DFT results

* NiCo6Ag [P4/mmm], at 9 GPa: PBEsol DOS near E_F (about ±0.2 eV) 1.122 states/eV per atom, spin polarisation of the electronic states near the Fermi level -73.88 %, maximum local spin moment 1.677 μ_B
* C10H10Br2CdN6O2 [P-1], on the lattice of C10H10Cl2CdN6O2: DD-r²SCANH calculated minimum direct band gap 4.628 eV